[RPBE//rev-vdW-DF2] Si3H8* → SiH3SiH2* + SiH3* on the (111) face of NiSi, Ni/Si-terminated, with 6.9 Cl nm⁻² preadsorbed, periodic surface cell of 1.16 square nanometres: reverse activation barrier from the separately adsorbed products = 2.71 eV, energy of the transition state relative to the gas-phase reactant = 3.23 eV
[r2SCAN molecular dynamics] initially bare Si(100), with buckled dimers (p(2×2)), after adding 13.5 F per nm², one impact of a neutral 50 eV Ar atom, incident along the normal, aimed at a point 0.1 Å from the highest Si atom, on a line that passes 1.30 Å from F 0.8 Å above the top and 1.50 Å from F 0.6 Å above the top, slab at 0 K (remark: one trajectory, not a mean): closest approach of the projectile to any F atom = 1.67 Å, closest approach of the projectile to any Si atom = 1.36 Å, greatest recoil energy of any of the slab's Si atoms = 24.00 eV, greatest recoil energy of any of the slab's F atoms = 6.67 eV
[r2SCAN ΔSCF] sinoite (disilicon dinitride oxide), vanadium atom occupying a Si lattice site, charge +1, atom: N with 2 Si at 1.76 Å and 1 V at 1.77 Å, 1.8 Å from the defect (remark: such values missed their lab check): core-level N 1s binding-energy shift (relative to the perfect crystal) = 0.85 eV, initial-state part of the N 1s shift (relative to the perfect crystal) = 1.60 eV, final-state (screening) part of the N 1s shift (relative to the perfect crystal) = -0.75 eV
[LAK on r2SCAN geometries] amorphous In-Ga-Zn oxide (In:Ga:Zn = 5:1:6), In atom (bonded to 6 O; 3.94 Å from the defect) at an O vacancy with one H 2.0 Å away (charge -1; as H on metal; the missing O was bonded to 1 In, 1 Ga and 1 Zn; the metals nearest to the vacant site are Zn at 1.6 Å, Ga at 1.7 Å, In at 2.3 Å, Zn at 3.4 Å and In at 3.4 Å) (remark: such values missed their lab check, which had only other elements; a learned potential made the glass; it may ionize in a larger cell; metals trap two of the electrons, and in HSE06 such forms are almost never as stable as charge +1): quadrupole coupling C_Q of ¹¹⁵In = 128 MHz
[PBEsol ΔSCF on r2SCAN+rVV10 geometries] bare anatase TiO2(101), surface O atom (bonded to 3 Ti, and to Hf of the adsorbate; 0.8 Å below the adsorbate-free surface's top heavy atom) beside intact adsorbed HfCl4, coverage 0.86 per nm² (remark: its lab check passed, but had no case like this): core-level O 1s binding energy (from the vacuum level of the adsorbate-free surface, calibrated to one measured line) = 535.78 eV, core-level O 1s binding-energy shift (relative to the substrate's own line) = 0.11 eV
[DFT-LDA] monoclinic P21/c HfO2 with 3.12% Mg substitution on the cation sublattice and, on the O sublattice, 1.56% charge-compensating plus 1.56% uncompensated vacancies, zero pressure, one Hf31MgO62 SQS (remark: not checked against measurements): mean static permittivity (at fixed strain) = 17.3, mean optical permittivity = 5.09, lowest principal static permittivity (at fixed strain) = 14.3, middle principal static permittivity (at fixed strain) = 18.0, highest principal static permittivity (at fixed strain) = 19.6
[ωB97M-V//ωB97X-D3(BJ)] protonolysis reaction B(CH3)3(g) + PH3(g) → CH3B(CH3)PH2(g) + CH4(g): reaction enthalpy at 298 K = -14.1 kJ/mol, Gibbs energy of reaction at 100 °C and 1 bar = -13.8 kJ/mol, Gibbs energy of reaction at 200 °C and 1 bar = -14.3 kJ/mol, Gibbs energy of reaction at 300 °C and 1 bar = -15.0 kJ/mol, Gibbs energy of reaction at 400 °C and 1 bar = -15.7 kJ/mol
[transition-state theory on rev-vdW-DF2//r2SCAN+rVV10] a-HfO2 surface, no adsorbates, etch step Br2(g) → Br (on 1 Hf and 1 O) + Br (on 1 Hf) (Br2 breaking its Br-Br bond), in-plane supercell area: 1.19 nm2 (remark: not checked against measurements; a lower path may exist; one patch of a glass that a learned potential made): log10 of the rate constant of crossing the barrier in s⁻¹ (from the start of the path, 25 °C) = 8.4, log10 of the rate constant of crossing the barrier in s⁻¹ (from the start of the path, 250 °C) = 10.2, log10 of the rate constant of crossing the barrier in s⁻¹ (from the start of the path, 600 °C) = 11.1
[HSE06 on r2SCAN geometries] amorphous Ga-Zn oxide (Ga:Zn = 1:1), Ga atom (neighbours O at 1.82, 1.83 and 1.93 Å; H at 1.63 Å; nearest metal Ga at 3.05 Å; 1.63 Å from the defect) at an O vacancy holding one H (charge +1; as H on metal; the missing O was bonded to 1 Ga and 2 Zn; nearest metals Ga at 1.7 Å, Zn at 2.0 Å, Zn at 2.2 Å, Zn at 2.9 Å and Zn at 3.8 Å) (remark: such values missed their lab check; a learned potential made the glass): quadrupole coupling C_Q of ⁷¹Ga = 15.9 MHz, field-gradient asymmetry η = 0.57
[rev-vdW-DF2] HfCp2Cl adsorbed on Hf/N-terminated HfN(100): Hf-H bond length within the adsorbate = 2.09 Å, C-H bond length within the adsorbate = 1.17 Å, Hf-Cl bond length within the adsorbate = 2.54 Å
[RPBE ΔSCF on r2SCAN+rVV10 geometries] bare TiN(100), Ni atom (in C5H5Ni; bonded to 5 C, and to N of the surface) of reacted NiCp2 (split into C5H5Ni (on N) and C5H5 (on Ti)), coverage 0.86 per nm² (remark: not checked against measurements; other products may be lower; less sure for a transition metal in a compound): core-level Ni 2p3/2 binding-energy shift (relative to Ni bonded to 4 C in gaseous Ni(CO)4, after adding the adsorbate-free surface's work function) = -6.30 eV
[TASK on r2SCAN+rVV10 geometries] a shorted capacitor of polar (Pca21) Hf0.5Zr0.5O2 (111) between Pt(111) electrodes, 6 cation planes thick, ordered alloy, fcc Pt strained to fit the film, abrupt single-domain model, polarization counted from cubic fluorite, with Si in place of all the outermost cations at its top interface, polarized toward the top interface (remark: not checked against measurements; an electrode reconstructed; rough, as the potential in the film isn't linear): out-of-plane electric field in the film (negative if it opposes the polarization) = -2.7 MV/cm
[rev-vdW-DF2] reaction Si3H8* → SiH3SiH2* + SiH3* on Ni-terminated δ-Ni2Si(100) (axes b < a < c) precovered with 2.9 CH2CHCH2 per nm², periodic surface cell of 1.05 square nanometres (remark: the layer rearranges into a higher form than its reference, and a lower one may exist): Si-Si distance in the transition state (breaking bond) = 3.51 Å, magnitude of the transition state's imaginary frequency (rigid slab) = 512 cm-1, net Bader charge on the adsorbate in the transition state = -0.08 e, zero-point correction to the forward barrier = -0.04 eV
[HSE06 hybrid DFT] α-quartz GeO2 (P3121), Pt migration by the interstitial mechanism, path: the lowest for long-range travel along one line, charge 0 (remark: a rival form or path lies close; not checked against measurements): lowest principal value of the saddle's elastic dipole less the ground state's orientation average (positive if it expands the crystal) = -4.9 eV, middle principal value of the saddle's elastic dipole less the ground state's orientation average (positive if it expands the crystal) = 0.0 eV, highest principal value of the saddle's elastic dipole less the ground state's orientation average (positive if it expands the crystal) = 3.8 eV
[r2SCAN meta-GGA] Si substituting for Mo at the coincidence interface of tetragonal MoSi2(110) with Si-terminated 3C-SiC(111), antisite substitution at the most open Mo site, coverage one antisite per 0.71 nm², 4:9 surface-cell coincidence, twist 0.1°, SiC strained -2%/-2.3% (remark: not checked against measurements; an idealized interface, with no sites tried inside the SiC): segregation energy from a substitutional site in bulk MoSi2 (negative if bound) = -3.36 eV
[r2SCAN meta-GGA] amorphous In-Ga oxide (In:Ga = 3:1), O atom (bonded to 3 In; to 4 In without the defect; 1.56 Å from the defect) at interstitial H (charge -1; as a hydroxyl; nearest metals In at 2.5 Å, In at 2.5 Å, In at 2.6 Å, In at 2.8 Å and In at 3.2 Å) (remark: such values missed their lab check; a learned potential made the glass; metals trap two of the electrons, and in HSE06 such forms are almost never as stable as charge +1; includes a lasting rearrangement of the glass; the sign means little, as η is near 1): quadrupole coupling C_Q of ¹⁷O = -2.07 MHz, field-gradient asymmetry η = 0.92
[transition-state theory with Eckart tunneling on PW6B95-D3(BJ)//ωB97X-D3(BJ)] gas-phase ligand exchange between SiH3OCH3 and BH3 to form SiH4 and BH2OCH3 (remark: not checked against measurements; overstated, as the saddle lies below the reactants): log10 of the rate constant in cm³ molecule⁻¹ s⁻¹ (100 °C, high-pressure limit) = -11.9, log10 of the rate constant in cm³ molecule⁻¹ s⁻¹ (200 °C, high-pressure limit) = -12.3, log10 of the rate constant in cm³ molecule⁻¹ s⁻¹ (300 °C, high-pressure limit) = -12.5, log10 of the rate constant in cm³ molecule⁻¹ s⁻¹ (400 °C, high-pressure limit) = -12.7
[BEEF-vdW on rev-vdW-DF2 geometries] bare TiC(100), ordered monolayer of the thiol C4H10S (R-SH → RS* + ½ H2, R = butyl), 5.36 molecules per nm², 1 per cell (remark: not checked against measurements): reaction energy per molecule (from the uncoated surface and the gas, negative if favourable) = -0.51 eV, work function of the uncoated surface = 4.64 eV
[r2SCAN+rVV10] vitreous GeSe, reaction Ge-Ge + H2O → Ge-OH + H-Ge of one molecule with one Ge-Ge bond, cleaving one typical 2.56 Å bond, attacked Ge center with 1 Se and 2 Ge ligands, leaving Ge with 1 Se and 3 Ge, angles to the bond at the leaving atom 98°, 128° and 132° (remark: this method missed its lab check on reaction energies; a learned potential made the glass; the attacked bond doesn't fully break; includes a lasting rearrangement of the glass): free energy of reaction (each gas at 1 bar, 25 °C) = 0.96 eV, free energy of reaction (each gas at 1 bar, 400 °C) = 1.55 eV, free energy of reaction (each gas at 1 bar, 900 °C) = 2.29 eV
[r2SCAN+rVV10] clean (001) facet of m-ZrO2, etch step CH3Cl(g) → CH3 (on 1 O) + Cl (on 2 Zr) (CH3Cl breaking its C-Cl bond), in-plane supercell area: 1.07 nm2 (remark: not checked against measurements; the surface is metastable, as it has a lower form): adsorption energy before reaction (negative if bound) = -0.88 eV, reaction energy (from the separated reactants to the product) = -2.01 eV
[HSE06 ΔSCF on r2SCAN+rVV10 geometries] bare 4H-SiC(11-20), surface C atom (bonded to 3 Si, and to B of the adsorbate; 0.1 Å above the adsorbate-free surface's top heavy atom) beside reacted BCl3 (split into BCl2 (on C and Si) and Cl (on Si)), coverage 0.93 per nm² (remark: its lab check passed, but had no case like this; other products may be lower): core-level C 1s binding energy (from the vacuum level of the adsorbate-free surface, calibrated to one measured line) = 288.95 eV, core-level C 1s binding-energy shift (relative to the substrate's own line) = 1.06 eV
[DD-PBE0 on HSE06 geometries] C (Fd-3m), B on C's site next to Ge on C's site, charge 0, spin 1/2, about C3v symmetry, nucleus: C with 4 C at 1.52 to 1.56 Å, 4.23 Å from the atom with the most spin, mean of 3 alike: isotropic ¹³C hyperfine coupling a = 6.15 MHz, axial ¹³C hyperfine coupling b (A∥ = a + 2b) = 2.49 MHz, net spin on the atom (in its Voronoi cell) = 0.017 electrons
[PBEsol on r2SCAN geometries] niobium diboride (P6/mmm), Ti atom occupying a Nb lattice site (Ti_{Nb}) (remark: not checked against measurements): solution energy (against bulk Ti and bulk Nb) = -1.15 eV
[LAK on r2SCAN geometries] amorphous In-Ga-Zn oxide (In:Ga:Zn = 3:2:1), O atom (bonded to 2 In and 1 Ga at 1.83 to 2.13 Å) (the lower in coupling of 2 such), defect-free, quenched sample 5 (remark: such values missed their lab check; a learned potential made the glass): quadrupole coupling C_Q of ¹⁷O = 4.08 MHz